Task: estimate the RPBE ΔSCF on r2SCAN+rVV10 geometries result for a surface Co atom (bonded to 9 Co, and to Al of the adsorbate; 0.2 Å above the adsorbate-free surface's top heavy atom; one of 2 alike) beside the adsorbed product of the step AlHMe2 → AlMe2* + H* on bare Co(0001) (coverage 1.19 per nm²) (remark: its lab check passed, but had no case like this; the product may have lower forms; about the mean of a spin-split line).
Answer: Co 2p3/2 binding energy shift relative to the substrate peak -0.13 eV

Q: What does r2SCAN ΔSCF on r2SCAN+rVV10 geometries give for a Co atom (bonded to 4 C, and to 3 Al of the surface) of intact adsorbed CoCp(CO)2 on Al(111) (clean surface) (0.91 nm⁻² coverage) (remark: not checked against measurements; partly dissociated, with a bond stretched by over 18%; less sure for a transition metal in a compound)?
A: The core-level Co 2p3/2 binding-energy shift (relative to Co bonded to 7 C in gaseous CoCp(CO)2, after adding the adsorbate-free surface's work function) is -3.04 eV, the initial-state part of the Co 2p3/2 shift (relative to Co bonded to 7 C in gaseous CoCp(CO)2, after adding the adsorbate-free surface's work function) is -0.09 eV and the final-state (screening) part of the Co 2p3/2 shift (relative to Co bonded to 7 C in gaseous CoCp(CO)2, after adding the adsorbate-free surface's work function) is -2.95 eV.

Task: estimate the HSE06 ΔSCF on r2SCAN+rVV10 geometries result for a Co atom (bonded to 5 C and Co, and to Ge of the surface) of intact adsorbed dicobalt hexacarbonyl tert-butylacetylene on clean Ge(100)-p(2×2) with buckled dimers (0.78 nm⁻² coverage) (remark: not checked against measurements; partly dissociated, with a bond stretched by over 18%; less sure for a transition metal in a compound).
Answer: core-level Co 2p3/2 binding-energy shift (relative to Co bonded to 5 C and Co in gaseous CCTBA) -1.66 eV

Task: estimate the PBEsol ΔSCF on r2SCAN+rVV10 geometries result for a Co atom (in C10H9Co2O4; bonded to 3 C and Co, and to 2 Ir of the surface; one of 2 alike) of reacted dicobalt hexacarbonyl tert-butylacetylene (split into C10H9Co2O4 (on Ir), 2 × CO (on Ir) and H (on Ir)) on Ir(111) (clean surface) (0.63 nm⁻² coverage) (remark: not checked against measurements; other products may be lower; less sure for a transition metal in a compound).
Answer: core-level Co 2p3/2 binding-energy shift (relative to Co bonded to 5 C and Co in gaseous CCTBA, after adding the adsorbate-free surface's work function) -2.48 eV